non-crystalline TiSi₂O₆, one CO2 molecule, at one cell's lowest site, centred 3.13 Å from the nearest atom of the undisturbed glass, closest contact O to Ti 2.54 Å, at rest
functional: r2SCAN+rVV10
remark: a learned potential made the glass; for the intact gas, which may also react with the glass
Bader charge of the molecule: -0.01 e
longest bond length in the molecule: 1.170 Å
largest displacement of an atom of the glass: 0.09 Å
strain energy of the glass: 0.04 eV

clean Pt(111), reaction Si2H6 → SiH3* + SiH3* (dissociative adsorption), 1.07 nm² cell
functional: r2SCAN+rVV10
remark: not checked against measurements; its electronic state is in doubt; other bonds change too
reaction energy (from the separated reactants to the product): -5.40 eV

(101) surface of α-cristobalite SiO₂ with 4.9 Q³ silanols per nm², reaction O-GaEt2* + H2O2 → O-GaEt(OOH)* + C2H6 (co-reactant's ligand exchange; following O-H* + GaEt3 → O-GaEt2* + C2H6; the grafted Ga is bonded to one O and one OH of the surface), 1.63 nm² cell
functional: HSE06-D3(BJ)//r2SCAN+rVV10
lowest unoccupied level of the slab (after the step, with any gaseous product gone, relative to vacuum): -1.54 eV

amorphous In-Ga-Zn oxide (In:Ga:Zn = 3:2:1), Ga atom (bonded to 4 O at 1.83 to 1.87 Å), defect-free, quenched sample 6
functional: LAK on r2SCAN geometries
remark: such values missed their lab check; a learned potential made the glass
quadrupole coupling C_Q of ⁷¹Ga: -12.6 MHz

4-layer stack of BN in Ab Bc Ab Bc stacking, sites lettered from the bottom, anions in capitals
functional: rev-vdW-DF2
remark: not checked against measurements; this method probably binds layers somewhat too strongly
interlayer binding energy (per interface): 21.15 meV/Å²

reaction Zr(N(CH3)2)3(Cp)* → Zr(cyclo[CCHCHCHCH])(N(CH3)2)3* + H* on Si-terminated ZrSi2(021) (axes c < a < b)
functional: optB88-vdW//rev-vdW-DF2
remark: this method puts whole depositions too far uphill
reaction energy (each species adsorbed separately): -1.01 eV

a shorted capacitor of polar (Pca21) Hf0.5Zr0.5O2 (001) on Ti-ended TiN(111) and under Nb-ended NbN(111), 8 cation planes thick, ordered alloy, rock-salt TiN and rock-salt NbN strained to fit the film, abrupt single-domain model, polarization counted from cubic fluorite, polarized away from the top interface
functional: RPBE on r2SCAN+rVV10 geometries
remark: the same calculation in HSE06 missed its lab check; an electrode reconstructed; the film became distorted at an interface
electron barrier (interface that the polarization points away from): 0.88 eV
electron barrier (interface that the polarization points toward): 0.33 eV
hole barrier (interface that the polarization points away from): 3.25 eV
hole barrier (interface that the polarization points toward): 3.80 eV

ZnO(101̄0) (wurtzite, clean surface), Si atom (in Cl3Si; bonded to 3 Cl, and to O of the surface) of the adsorbed product of the step Si2Cl6 → SiCl3* + SiCl3* (SiCl3 = trichlorosilyl), coverage 0.75 per nm²
functional: PBEsol ΔSCF on r2SCAN+rVV10 geometries
remark: not checked against measurements; the product may have lower forms
core-level Si 2p3/2 binding-energy shift (relative to Si bonded to 3 Cl and Si in gaseous Si2Cl6): -0.66 eV

gas-phase adduct of RhF₆ with CH₃CH₂OH preceding protonolysis to Rh(CH₃CH₂O)F₅ and HF, quartet
functional: ωB97X-D3(BJ)
Rh-F distance (bond that the reaction breaks): 2.02 Å
Rh-F Mayer bond order (bond that the reaction breaks): 0.41
H-O distance (bond that the reaction breaks): 1.23 Å
H-O Mayer bond order (bond that the reaction breaks): 0.48
Rh-O distance (bond that the reaction forms): 3.71 Å
Rh-O Mayer bond order (bond that the reaction forms): 0.00

clean Pd(111), Si atom (bonded to N and 3 C) of intact adsorbed SiMe3(NMe2), coverage 0.95 per nm²
functional: PBEsol ΔSCF on r2SCAN+rVV10 geometries
remark: not checked against measurements
core-level Si 2p3/2 binding-energy shift (relative to Si bonded to N and 3 C in gaseous SiMe3(NMe2), after adding the adsorbate-free surface's work function): 0.08 eV

α-Al2O3 (R-3c), Ge on Al's site next to a vacancy of O, net spin 1 μB at charge -2 and 0 μB at charge -3
functional: HSE
remark: the same atoms are lower as another defect; such barriers missed their lab check, and real ones can be far lower
classical capture barrier from the configuration-coordinate curves (electron capture at charge -2): 0.01 eV
Marcus capture barrier (electron capture at charge -2): 0.01 eV

Si, pair made of a substitutional S dopant and a substitutional Sn dopant (S_Si–Sn_Si), charge +1, spin 1/2, about C3v symmetry, nucleus: Si with 4 Si at 2.36 Å, 5.86 Å from the atom with the most spin, mean of 6 alike
functional: HSE
remark: probably depends on the cell's size; the isotropic part lacks core polarization
principal ²⁹Si hyperfine value (smallest in size): -15.0 MHz
principal ²⁹Si hyperfine value (middle in size): -15.2 MHz
principal ²⁹Si hyperfine value (largest in size): -16.6 MHz